DFT results

Within r2SCAN+D3(BJ), TaWS2Te2 (P3m1) (-3.6% biaxial strain in the (0001) plane) is found to have an out-of-plane strain normal to (0001) of 1.889 %.
Within r2SCAN, Sr₃Mg₂Ag₂Bi₄ (P3̄m1, No. 164) (+2.4% isotropic strain within the (0001) plane) is found to have an out-of-plane strain normal to (0001) of -1.603 %.
PtNiCu2Al6 (P3m1) (+1% biaxial strain in the (0001) plane) was studied in r2SCAN, where its out-of-plane strain normal to (0001) equals -0.400 %.
Within r2SCAN, D024 TiPt3 (P63/mmc) (-1% biaxial strain in the (0001) plane) is found to have an out-of-plane strain normal to (0001) of 0.804 %.
NiAg2CuIn2 (P3m1) (-3% biaxial strain in the (0001) plane) was studied in r2SCAN, where its out-of-plane strain normal to (0001) equals 3.261 %.
Ni₃AuSn₂ (P6₃/mmc, No. 194) (+0.75% isotropic strain within the (0001) plane) was studied in r2SCAN, where its out-of-plane strain normal to (0001) equals -0.496 %.
Within HSE06, InGeP (P3m1, No. 156) (+0.75% isotropic strain within the (0001) plane) is found to have an out-of-plane strain normal to (0001) of -0.286 %.
Sc3TiSn2N2 (P3m1) (-0.8% biaxial strain in the (0001) plane) was studied in r2SCAN, where its out-of-plane strain normal to (0001) equals 0.386 %.